Calculated properties

At the r²SCAN+D4 level, Te$_{I}$ (3-fold site) in Cs$_2$Li$_3$I$_5$ in C2/m (6.67% Te) shows a M$_{tot}$ per cell of 1 Bohr magnetons and a maximum site-projected spin moment of 0.515 Bohr magnetons.
According to DFT (PBEsol), Ti$_{Lu}$ in zircon LuVO$_4$ (1 in 6) has a M$_{tot}$ per cell of 1 Bohr magnetons and a maximum site-projected spin moment of 0.581 Bohr magnetons.
According to DFT (LDA), V$_{F}^{×}$ (site 2 of 3) in CsY$_2$F$_7$ in Cmmm (40-atom cell) has a M$_{tot}$ per cell of 1 Bohr magnetons and a maximum site-projected spin moment of 0.526 Bohr magnetons.
According to HISS, In$_{Zn}$ in ZnAl$_2$Te$_4$ in P$\bar{4}$2m (1 in 4) (remark: doubtful) has a M$_{tot}$ per cell of 0.500 Bohr magnetons and a maximum site-projected spin moment of 0.130 Bohr magnetons.
At the DFT (r2SCAN) level, P$_{Cu}$ in 2H-CuAlO$_2$ (1 in 8) (remark: doubtful: the moment doesn't fit the electron count, so bands are partly filled on this k-mesh) shows a M$_{tot}$ per cell of 0.875 Bohr magnetons and a maximum site-projected spin moment of 0.176 Bohr magnetons.
At the mBEEF level, Sb$_{In}^{×}$ (site 3 of 6) in In$_6$Ga$_2$As$_7$Sb in Cm (48-atom cell) (remark: doubtful) shows a M$_{tot}$ per cell of 0.445 Bohr magnetons and a maximum site-projected spin moment of 0.042 Bohr magnetons.
According to DFT (r2SCAN), V$_{N}^{×}$ (3-fold site) in SrGeN$_2$ in P2$_1$/c (32-atom cell) has a M$_{tot}$ per cell of 1 Bohr magnetons and a maximum site-projected spin moment of 0.121 Bohr magnetons.
At the DFT (r2SCAN) level, Sn$_{As}$ (site 3 of 5) in Ga$_6$PAs$_5$ in Pm (1 in 10) (remark: doubtful: the moment doesn't fit the electron count, so bands are partly filled on this k-mesh) shows a M$_{tot}$ per cell of 0.553 Bohr magnetons and a maximum site-projected spin moment of 0.128 Bohr magnetons.
At the r²SCAN+D3(BJ) level, As$_{S}$ (site 3 of 3) in Sn$_2$S$_3$Se in Cm (8.33% As) shows a M$_{tot}$ per cell of 1.002 Bohr magnetons and a maximum site-projected spin moment of 0.246 Bohr magnetons.
At the DFT (PBEsol) level, V$_{Gd}^{×}$ (site 1 of 4) in Gd$_2$Ge$_2$O$_7$ in P1 (44-atom cell) shows a M$_{tot}$ per cell of 48 Bohr magnetons and a maximum site-projected spin moment of 6.866 Bohr magnetons.
According to vdW-DF-cx, a neutral N interstitial in Ga2AlBN4 in P-42m (32-atom cell) has a M$_{tot}$ per cell of 1 Bohr magnetons and a maximum site-projected spin moment of 0.455 Bohr magnetons.
According to hybrid DFT (HSE06), V$_{Zn}^{×}$ (site 1 of 4) in MgZn$_7$O$_8$ in C2 (32-atom cell) has a M$_{tot}$ per cell of 2 Bohr magnetons and a maximum site-projected spin moment of 0.598 Bohr magnetons.
At the DFT (r2SCAN) level, In$_{Ta}$ (3-fold site) in hexagonal perovskite Ba$_5$Ta$_4$O$_{15}$ (1 in 4) shows a M$_{tot}$ per cell of 2 Bohr magnetons and a maximum site-projected spin moment of 0.645 Bohr magnetons.
According to DFT (PBEsol), Ta$_{U}$ in Ba$_3$UAgS$_6$ in R$\bar{3}$c (1 in 4) has a M$_{tot}$ per cell of 3 Bohr magnetons and a maximum site-projected spin moment of 1.029 Bohr magnetons.
At the SOGGA level, Sc substituting for Sr (8-fold site) in SrHfO3 in Cmcm (1 in 8) shows a M$_{tot}$ per cell of 0.925 Bohr magnetons and a maximum site-projected spin moment of 0.547 Bohr magnetons.
According to DFT (r2SCAN), Cr$_{Zn}$ in trirutile ZnTa$_2$O$_6$ (1 in 4) has a M$_{tot}$ per cell of 3.973 Bohr magnetons and a maximum site-projected spin moment of 2.985 Bohr magnetons.